Simulation summary

| Crystal | Space group | System | Method | Remark | Axial ¹⁸¹Ta hyperfine coupling b (A∥ = a + 2b) [MHz] |
|---|---|---|---|---|---|
| monoclinic HfO2 | P21/c | In on Hf's site next to Ta on Hf's site, charge -1, spin 1/2, about C1 symmetry, nucleus: Ta with 7 O at 2.01 to 2.23 Å, part of the defect and with the most spin | DD-PBE0 on HSE06 geometries | transition-metal guests' couplings missed their lab check; the orbital term is left out, and may be large; the isotropic part lacks core polarization | 79.4 |
| ordered Hf₀.₅Zr₀.₅O₂ | #7 | complex of an yttrium-on-zirconium substitution and a tantalum-on-hafnium substitution, polar orthorhombic phase, Hf and Zr in alternate (001) planes, charge +1, spin 1/2, about C1 symmetry, nucleus: Ta with 7 O at 1.92 to 2.26 Å, part of the defect, 4.84 Å from the atom with the most spin | HSE06 | transition-metal guests' couplings missed their lab check; a lower, rearranged state exists; the isotropic part lacks core polarization; in a test radical the isotropic part was over 25% off the all-electron value | 0.15 |
| corundum (Al₂O₃) | - | tantalum-on-aluminum substitution, charge -3, spin 1/2, about C1 symmetry, nucleus: Ta with 6 O at 2.10 to 2.24 Å, part of the defect and with the most spin | DD-PBE0 on HSE06 geometries | transition-metal guests' couplings missed their lab check; this charge is never the stable one; the orbital term is left out, and may be large; the isotropic part lacks core polarization | -52.5 |